Simulation summary

spinel FeCr₂O₄ | rSCAN (remark: doubtful: it includes the strain energy of another functional's geometry) | enthalpy of formation -2.14 eV per atom; vs lab value: formation enthalpy -2.153 eV/atom (cubic)
TaNbO₅ (P2₁/m, monoclinic), at 16 GPa | PET-OMAD-S (machine-learned potential) | cell volume per atom 12.9 A^3/atom
CdIn₂GeO₆ (P-6m2, hexagonal), at 5 GPa | PBE+D3(BJ) | D(E) averaged from about 0.2 eV below to about 0.2 eV above EF 0.086 states/eV per atom
Ba₂TiTaO₆ (P4/mmm, tetragonal) | r²SCAN (remark: doubtful: it includes the strain energy of another functional's geometry) | enthalpy of formation -3.36 eV per atom
TaTiN₂ (Cm, monoclinic) | PBEsol | cell volume per atom 12.4 A^3/atom
Pb₂AlTaO₆ (P4/mmm, tetragonal) | PBE | calculated lowest direct bandgap 1.526 eV
Zr₄C₃ (R-3m, rhombohedral) | PBE | D(E) averaged from about 0.2 eV below to about 0.2 eV above EF 0.427 states/eV per atom
NaCr₃Ni₂O₈ (Cm, monoclinic) | PBE+U | enthalpy of formation -1.84 eV per atom
Sr₂TiSnO₆ (P4/mmm, tetragonal), +3.38% [001]/[100] shear strain | WC | calculated lowest direct bandgap 3.010 eV
Zn₅S₃Te₂ (C2, monoclinic), +3% strain along [010], no Poisson relaxation | PBEsol | calculated band gap 1.32 eV
MoReS₄, two-dimensional crystal, biaxial strain ε∥ = +0.8% | CHGNet 0.3.0 (machine-learned potential) | elastic strain energy 1.481 meV/atom | avg. in-plane σ2D (tension > 0) 1.009 N/m
LuLaTe₆ (Amm2, orthorhombic), -1.2% strain applied along the [100] axis | PBE+D3(BJ) | lattice parameter along the a axis 4.255 Å | b-axis lattice constant 4.360 Å | c 25.52 Å | ρ 7.571 g/cm^3 | mean distance to the closest neighbouring atom 3.101 Å | shortest Lu–neighbor distance in the first coordination shell 3.121 Å
FeTaS₄ (Cmmm, orthorhombic) | PBEsol | net magnetic moment μ 0.00 μ_B/atom
calcite-type MnCO₃, -0.5% biaxial strain parallel to (10-10) | r²SCAN | calculated band gap 3.36 eV
FeCoB (Ima2, orthorhombic) | PBEsol | spin polarisation in the vicinity of the Fermi level -24.52 % | max. atomic spin moment ms 1.943 μB
TiVSi₂ (Cmmm, orthorhombic), at 8 GPa | PET-MAD-S 1.6 (machine-learned potential) | cell volume per atom 12.9 A^3/atom
Th2PtAu3 (P-6m2) | r²SCAN | calculated band gap 0.00 eV
PtFe₅ (C2/m, monoclinic), in the unit cell of PtNi₅ | PBEsol | calculated band gap 0.00 eV
HfZrN₂ (P4/nmm, tetragonal), +2.4% [100]/[001] shear strain | PBEsol | calculated band gap 0.00 eV
GaAlP2 (R3m) | GFN1-xTB (tight binding) | Hill-averaged shear modulus GH 38.16 GPa | polycrystalline Young's modulus (Hill) 96.64 GPa | c11 127.4 GPa | c12 44.36 GPa | c13 35.63 GPa | c33 133.8 GPa
AlB₃N₄ (Imm2, orthorhombic) | PBE+D3(BJ) | lattice parameter along the a axis 2.640 Å | b-axis lattice constant 12.68 Å | c 4.709 Å | ρ 2.432 g/cm^3 | mean distance to the closest neighbouring atom 1.500 Å | shortest B–neighbor distance in the first coordination shell 1.367 Å
CeAu₄Si₂ (Cmmm, orthorhombic), +3% biaxial strain in (100), no Poisson relaxation | PBE | net magnetic moment μ 0.11 μ_B/atom
Ti2V2AlN3 (P63mc), at 12 GPa | PBE | lattice parameter along the a axis 2.911 Å | c 22.53 Å | ρ 5.356 g/cm^3 | mean distance to the closest neighbouring atom 2.103 Å | shortest Ti–neighbor distance in the first coordination shell 2.002 Å | maximum distance from Ti to its first-shell neighbors 2.099 Å
LaAlO₃ (P3m1, trigonal) | r²SCAN | calculated lowest direct bandgap 3.125 eV; vs lab value: LaAlO3 (perovskite, R-3c): band gap 5.6 eV
GdNdNi12P7 (P-6) | PBE+U | lattice parameter along the a axis 9.063 Å | c 3.726 Å
InSn (P3m1, trigonal) | PBE | D(E) averaged from about 0.2 eV below to about 0.2 eV above EF 0.506 states/eV per atom | mean carrier speed at the Fermi energy 9.204 10⁵ m/s
BaSrZr₂O₆ (Pmm2, orthorhombic) | PBEsol | εs 109.9
LaAl₂B (P6₂22, hexagonal), +1% strain applied along the [11-20] axis | PBE | cell volume per atom 18.8 A^3/atom
Na₄Au₂SbAs (Amm2, orthorhombic), -0.75% biaxial strain parallel to (100) | HSE06@PBE | calculated lowest direct bandgap 0.720 eV
LiBSe₂ (P3m1, trigonal), +3% biaxial strain parallel to (0001) | revPBE+D3(BJ) | calculated band gap 0.00 eV
RuCoNiSi6 (P3m1) | r²SCAN | cell volume per atom 13.4 A^3/atom
WMoAl10 (P312) | PBE | cell volume per atom 15.5 A^3/atom